{"compound": "Al1 C1 Ta2", "space_group": "P63/mmc", "system": "Cl at a vacancy trap on the Al sublattice, Cl adjacent to 3 Ta", "method": "r²SCAN", "remark": "rough, from a coarse k-mesh", "Ω_rel [Å³]": 5.7}
{"compound": "8-formula-unit BaTiO3 perovskite supercell with 1 Nd substituted for Ba and 1 Al for Ti", "system": "R3m, one SQS, σij = 0", "method": "HSE06 on r²SCAN+rVV10 geometries", "remark": "not checked against measurements; 4f levels left out", "calculated band gap [eV]": 3.6}
{"compound": "substitutional C at the Si site near the interface between SiO2 and the polar faces of 4H-SiC", "system": "0.9 Å into the amorphous SiO2 from interface 2, the C face, (000-1), of 4H-SiC against SiO2, at a site bonded to 1 C + 3 O, Fermi level at the VBM of 4H-SiC, against graphite and Si", "method": "HISS", "remark": "one site in one model; not checked against measurements", "defect formation energy E_f for q = 0 [eV]": 5.26, "defect formation energy E_f for q = -1 [eV]": 10.84, "defect formation energy E_f for q = -2 [eV]": 15.16}
{"compound": "MgZnSe2", "space_group": "P-4m2", "system": "interstitial P, an ordered alloy, in the growth that favours it most, with chemical potentials relative to the elements of 0 eV for P", "method": "r²SCAN+rVV10 with HSE06 band edges", "remark": "a lower state may be missing; the guest may have taken a host atom's site; an unsure finite-size correction; not checked against measurements", "formation energy at the VBM for charge state +3 [eV]": 0.70}
{"compound": "hydroxylated (101) face of α-cristobalite SiO2 with 4.9 OH nm⁻² present as single silanols", "system": "band of the Si-O stretch of OH bonded to Hf and Si (one mode per cell) at the reacting site after the step O-HfCl3* + H → O-HfCl2* + HCl (earlier: HfCl4 binds at O-H and loses Cl as HCl), 1.6 nm² supercell", "method": "GGA-PBEsol", "remark": "such values missed their lab check in r2SCAN+rVV10; the product may have lower forms; less sure, as it couples to atoms that were held", "harmonic vibrational wavenumber ν̃ [cm^-1]": 786}
{"compound": "Ga1 In1 O4 Zn1", "space_group": "P2/m", "system": "Sn–Zn defect pair (Sn_Ga–Zn_Ga), Ga and Zn ordered in rows, charge +1, spin 1/2, about C1 symmetry, nucleus: Sn with 5 O at 1.97 to 2.06 Å, part of the defect, 4.03 Å from the atom with the most spin", "method": "DD-PBE0 on HSE06 geometries", "N↑ − N↓ in the atom's Voronoi cell [electrons]": 0.000}
{"compound": "W(110) whose terrace holds 3.5 O atoms per nm²", "system": "etch step *WO + *O → WO2(g) (the W is an adatom, and takes O from the terrace), surface unit cell of 1.13 nm²", "method": "RPBE//r²SCAN+rVV10", "remark": "not checked against measurements", "barrier for the reverse step, starting from the adsorbed products [eV]": 0.34}
{"compound": "amorphous In-Ga-Zn-O (In:Ga:Zn = 1:4:1)", "system": "O atom (of a hydroxyl; neighbours Ga at 1.89 Å (which has 4 O), In at 2.35 Å (6 O), Zn at 2.38 Å (5 O); H at 0.970 Å; 0.97 Å from the defect) at interstitial H (charge +1; as a hydroxyl; nearest metals Ga at 2.4 Å, In at 2.7 Å, Ga at 3.0 Å, Zn at 3.1 Å and Ga at 3.4 Å)", "method": "r²SCAN ΔSCF", "remark": "a learned potential made the glass; without the cell's charged background, about 0.2 eV higher per unit of positive charge", "O 1s core-level binding energy shift relative to the O average in the defect-free film [eV]": 1.36}